Simulation summary

abstraction reaction RhH(PF$_3$)$_4$ + H → Rh(PF$_3$)$_4$ + H$_2$ in the gas phase by PBE0-D3(BJ)//ωB97X-D3(BJ) (remark: the same calculation in ωB97M-V missed its lab check on transition metals' reaction enthalpies) => enthalpy of reaction at 298 K -106.4 kJ/mol
reaction of Mo(NH$_2$)$_2$Cl$_2$ with NH$_3$ to form Mo(NH$_2$)$_3$Cl and HCl in the gas phase by ωB97M-V//ωB97X-D3(BJ) (remark: this method missed its lab check on transition metals' reaction enthalpies) => enthalpy of reaction at 298 K 70.9 kJ/mol, ΔG of reaction at 100 °C and 1 bar 73.2 kJ/mol, ΔG of reaction at 200 °C and 1 bar 73.4 kJ/mol, ΔG of reaction at 300 °C and 1 bar 73.3 kJ/mol, ΔG of reaction at 400 °C and 1 bar 73.0 kJ/mol
gas-phase reaction between NiCl$_2$ and GeH$_3$ yielding NiCl and GeH$_3$Cl by abstraction by ωB97M-V//ωB97X-D3(BJ) (remark: this method missed its lab check on transition metals' reaction enthalpies) => enthalpy of reaction at 298 K -61.1 kJ/mol, ΔG of reaction at 100 °C and 1 bar -58.6 kJ/mol, ΔG of reaction at 200 °C and 1 bar -58.4 kJ/mol, ΔG of reaction at 300 °C and 1 bar -58.2 kJ/mol, ΔG of reaction at 400 °C and 1 bar -58.0 kJ/mol
the gas-phase addition Ta((CH3)3CN)(N(CH3)2)3 + BCl3 → Ta(BCl2NC(CH3)3)(N(CH3)2)3Cl by PW6B95-D3(BJ)//ωB97X-D3(BJ) (remark: not checked against measurements; a species has a lower, rearranged form) => enthalpy of reaction at 298 K -183.3 kJ/mol
reaction of GeHF$_3$ with HF to form GeF$_4$ and H$_2$ in the gas phase by PW6B95-D3(BJ)//ωB97X-D3(BJ) => enthalpy of reaction at 298 K -32.6 kJ/mol
gas-phase formation of SiBr$_3$SiCl$_3$ and SiBrCl$_3$ from SiBr$_4$ and Si$_2$Cl$_6$ by silylation by PBE0-D3(BJ)//ωB97X-D3(BJ) (remark: not checked against measurements) => enthalpy of reaction at 298 K -8.0 kJ/mol
exchange reaction RuOF$_4$(g) + Al(C$_2$H$_5$)$_3$(g) → RuO(C$_2$H$_5$)F$_3$(g) + Al(C$_2$H$_5$)$_2$F(g) by ωB97M-V//ωB97X-D3(BJ) (remark: not checked against measurements) => enthalpy of reaction at 298 K -269.9 kJ/mol, ΔG of reaction at 100 °C and 1 bar -275.1 kJ/mol, ΔG of reaction at 200 °C and 1 bar -277.0 kJ/mol, ΔG of reaction at 300 °C and 1 bar -278.9 kJ/mol, ΔG of reaction at 400 °C and 1 bar -280.8 kJ/mol
gas-phase ligand exchange Al(CH3)2Cl + Si(CH3)3(N(CH3)2) → Al(N(CH3)2)(CH3)2 + SiCl(CH3)3 by CCSD(T)//ωB97X-D3(BJ) (remark: not checked against measurements) => enthalpy of reaction at 298 K 18.9 kJ/mol
gas-phase protolysis WH2Cp2 + CH3C(O)OH → WH2(CH3C(O)O)Cp + CpH by PBE0-D3(BJ)//ωB97X-D3(BJ) (remark: the same calculation in ωB97M-V missed its lab check on transition metals' reaction enthalpies) => enthalpy of reaction at 298 K 143.4 kJ/mol
the gas-phase abstraction V(N(CH3)2)4 + H → V(CH3NCH2)(N(CH3)2)3 + H2 by PBE0-D3(BJ)//ωB97X-D3(BJ) (remark: the same calculation in ωB97M-V missed its lab check on transition metals' reaction enthalpies; a ground state's spin is unsure) => enthalpy of reaction at 298 K -76.6 kJ/mol
the gas-phase ligand exchange Pt(acac)2 + Al(CH3)2Cl → Pt(acac)Cl + Al(acac)(CH3)2, acac: acetylacetonate by PBE0-D3(BJ)//ωB97X-D3(BJ) (remark: not checked against measurements) => enthalpy of reaction at 298 K 22.1 kJ/mol
exchange reaction Sn(C$_2$H$_5$)Cl(g) + Zn(C$_2$H$_5$)$_2$(g) → Sn(C$_2$H$_5$)$_2$(g) + Zn(C$_2$H$_5$)Cl(g) by PW6B95-D3(BJ)//ωB97X-D3(BJ) (remark: not checked against measurements) => enthalpy of reaction at 298 K 0.6 kJ/mol